Simulation summary

1. Al4 N1 P3 [#38]: r2SCAN meta-GGA average volume per atom 17.5 A^3/atom
2. Ir1 Rh3 [#123]: SCAN+rVV10 (remark: doubtful: it includes the strain energy of another functional's geometry) E_form -0.01 eV atom⁻¹
3. Cd2 Hf1 O4 [#12], +2.25% biaxial strain in (001), no Poisson relaxation: HSE06 hybrid DFT average distance from each atom to its closest neighbor 2.107 angstrom, shortest O–neighbor distance in the first coordination shell 2.065 angstrom, longest O bond length in the first coordination shell 2.266 angstrom
4. As1 Ga2 In1 N2 [#156], 5 GPa: r2SCAN meta-GGA D(E) averaged from about 0.2 eV below to about 0.2 eV above EF 0.075 states/eV per atom